Simulation summary

SevenNet-l3i5 (machine-learned potential) run on Ga₂SiO₅ (Pnma), neutral point defect V_{Ga} (6-fold site), 32-atom supercell, elemental reference states finished: defect formation enthalpy ΔH_f = 9.78 eV
PBEsol run on ordered GaP₀.₂As₀.₈ (R3m) finished: lowest Γ-point phonon frequency excluding acoustic modes (imaginary reported as negative) = 44.11 cm-1
GLLB-SC run on MgZnCl4, sheet finished: theoretical energy gap = 7.36 eV
r2SCAN run on CdZnS2 (P3m1), neutral Zn interstitial, 36-atom cell, from the pure elements (remark: doubtful) finished: defect formation enthalpy ΔH_f = 2.51 eV
PBEsol run on rock-salt NiO(1 1 0), 8.7 Å thin film (remark: not the ground state; doubtful) finished: mean density of states in a window of roughly ±0.2 eV centred on E_F = 0.999 states/eV per atom, spin polarization P close to the Fermi level = -20.92 %, largest single-site spin moment (m_max) = 0.733 Bohr magnetons
PBEsol+D3 run on LaAsTe (Pnma), (010) surface, 6.2 Å film (remark: doubtful: so small a gap may close between the k-points) finished: theoretical energy gap = 0.02 eV
AM05 run on face-centered cubic Pt, neutral point defect V_{Pt}, 27-atom supercell, elemental reference states (remark: doubtful: it includes the strain energy of another functional's geometry) finished: defect formation enthalpy ΔH_f = 1.25 eV; vs experimental value: Pt (fcc, Fm-3m): vacancy formation energy 1.35 eV
PBEsol run on tetragonal scheelite BiVO₄ finished: lattice parameter a = 5.112 Å, cell length c = 11.57 Å; vs experimental value: a = 5.147, c = 11.722 Å (tetragonal scheelite type)
PBEsol run on brookite (TiO₂), (0 1 0) surface plane, 9.2 Å thin film finished: mean nearest-neighbor separation = 1.844 Å, vertical distance between the film's topmost and bottommost nuclei = 8.800 Å, smallest interatomic separation = 1.781 Å
WC run on TiSb2 (I4/mcm) finished: mean density of states in a window of roughly ±0.2 eV centred on E_F = 0.324 states/eV per atom
optB86b-vdW run on Ru₂Co₄PtGe₂Si₂ (P3m1) (remark: doubtful: it includes the strain energy of another functional's geometry) finished: E_form = -0.22 eV per atom
PET-OMat-S (machine-learned potential) run on W₃Se₅S, point defect Sb_{Se} (site 2 of 3) in a sheet, sublattice concentration 1/20 finished: substitution energy E_sub = 1.50 eV